DFT results

crystal, symmetry, system, functional, remark, ΔEf [eV]
SnSi13, I-4m2, "neutral H(i) defect, 28-atom cell, Sn-rich growth conditions", DFT-PBEsol, -, 1.21
PbPdTi, F-43m, "neutral V(Pb) defect, pure-element reservoirs, 24-atom supercell", DFT-HSE06, doubtful: it includes the strain energy of another functional's geometry, 4.65
ZrHfGe2As2, P4mm, "neutral V(As) defect (9-fold site), pure-element reservoirs, 24-atom supercell", DFT-HSE06, doubtful: it includes the strain energy of another functional's geometry, 2.35
NbTi2Zr2N5, R3m, "neutral V(Zr) defect (site 2 of 2), pure-element reservoirs, 40-atom supercell", DFT-PBEsol, "doubtful: the cells may differ in a second way, such as a distortion that only some of them made, so their differences needn't come from the stated change", 3.17
MnAuCu6, P-6m2, "neutral Cu vacancy (site 1 of 2), 24-atom cell, from the pure elements", WC, not the ground state; doubtful: it includes the strain energy of another functional's geometry, 1.29
In2Pt9Mo, P4/mmm, "neutral V(Pt) defect (site 3 of 4), pure-element reservoirs, 24-atom supercell", PET-OMat-S (machine-learned potential), -, 1.08
Sn2TiPb3O9, P3m1, "neutral V(Pb) defect (site 1 of 3), pure-element reservoirs, 30-atom supercell", DFT-PBEsol, doubtful: the cell isn't fully relaxed, 4.99
Ge3Si3C2, Pmm2, "neutral V(Si) defect (site 2 of 3), pure-element reservoirs, 32-atom supercell", TM, doubtful: it includes the strain energy of another functional's geometry, 0.36